Simulation summary

ordered In0.5Ga0.5AlS3 in C2/c, No. 15 was studied in r2SCAN, where its nearest neighbours (Al–S) equals 2.21 Å, its nearest neighbours (Ga–S) equals 2.29 Å and its nearest neighbours (In–S) equals 2.48 Å. La3Au4Zn2 in Amm2, No. 38 was studied in r2SCAN, where its reflectance (450 nm) equals 44 %, its reflectance (550 nm) equals 59 %, its reflectance (633 nm) equals 66 % and its reflectance (650 nm) equals 66 %. Ca2MgRuO6 in P21/c was studied in r2SCAN, where its mean Bader basin volume (Ca) equals 11.3 Å³, its mean Bader basin volume (Mg) equals 4.4 Å³, its mean Bader basin volume (Ru) equals 9.1 Å³ and its mean Bader basin volume (O) equals 12.9 Å³. Within HSE06, Ag4Ge2Te5 in R-3m, No. 166 is found to have a theoretical band gap with spin-orbit coupling of 0.00 eV. Cs2TlAsCl6 in P2_1/c, No. 14 was studied in r2SCAN+rVV10, where its formation energy equals -1.57 eV/atom. TiNbRhAu in P4mm, No. 99 was studied in r2SCAN, where its states at the Fermi level equals 1.02 per eV per atom. MnNi4Si in C2/m was studied in r2SCAN, where its shear modulus equals 79.0 GPa, its Young's modulus equals 209 GPa, its Poisson ratio equals 0.33, its density equals 8.05 g/cm³, its hydrostatic bulk modulus equals 200 GPa and its universal anisotropy index equals 1.9. Sr3EuIrO6 in R-3c, No. 167 was studied in r2SCAN, where its hole mass (in the ab plane) equals 3.5 m_e and its hole mass (along c) equals 4.5 m_e. Within r2SCAN, CaYIr in C2/m, No. 12 is found to have a states at the Fermi level per eV per atom of its element (Ca 3d) of 0.29, a states at the Fermi level per eV per atom of its element (Y 4d) of 0.76 and a states at the Fermi level per eV per atom of its element (Ir 5d) of 0.29. La4GeSbTe2 in P2/m, No. 10 was studied in r2SCAN+rVV10, where its plasma frequency equals 3.05 eV, its rms Fermi velocity equals 6.34 ×10⁵ m/s, its resistivity times mean free path equals 33.6 ×10⁻¹⁶ Ω m², its lowest plasma frequency equals 2.98 eV, its highest plasma frequency equals 3.10 eV and its resistivity times mean free path along best axis equals 32.7 ×10⁻¹⁶ Ω m². Zr3Ta in Pmmn, No. 59 was studied in r2SCAN, where its unscreened plasma energy of free electrons equals 3.99 eV, its least unscreened plasma energy over polarisations equals 3.90 eV, its lowest plasmon equals 17.34 eV, its plasmonic quality −ε1/ε2 at 633 nm equals 0.21, its sunlight absorbed by an opaque piece equals 37 % and its daylight through a 10 nm film equals 25 %. Within HSE06, Ba3MgSn2O9 in P-3m1, No. 164 is found to have a theoretical band gap of 0.00 eV.